Simulation summary

Formula & Space group & System & Functional & Remark & Result \\
\hline
Cd₂Sn₂As₂BiSb & No. 5 & uniaxially strained by +2.4% along [100] & PBEsol & - & total energy per atom referenced to zero strain 2.267 meV/atom; σ (uniaxial, tension positive) 0.977 GPa \\
CsAlSeS & No. 40 & uniaxially strained by +1% along [001] & r2SCAN & - & total energy per atom referenced to zero strain 0.121 meV/atom; σ (uniaxial, tension positive) 0.107 GPa \\
Cs₂YbCl₄ & No. 139 & (001) in-plane biaxial strain of +1.5%, no out-of-plane cell relaxation & LDA & - & total energy per atom referenced to zero strain 2.853 meV/atom; average in-plane normal stress (+ tensile, − compressive) 0.913 GPa \\
La₃Bi₆SbAs₂ & No. 12 & +1% equibiaxial strain in (010) & PET-OMat-S (machine-learned potential) & doubtful: it relaxed to a cell whose proportions differ from the given one's by over 8% & total energy per atom referenced to zero strain 2.147 meV/atom; average in-plane normal stress (+ tensile, − compressive) 1.115 GPa \\